DFT results

Crystal & Symmetry & System & Method & Result \\
\hline
AuSnBi₂ & Pmmn & - & r2SCAN+SOC & DOS within ~0.2 eV of E_F 0.497 states/eV per atom \\
PdCuGaO₄ & Imma & neutral vacancy on the Pd sublattice (V(Pd)), simulation box of 28 atoms & PBEsol & net magnetic moment of the simulation cell (spin only) 4 μ_B; highest spin moment of any atom 0.538 μ_B \\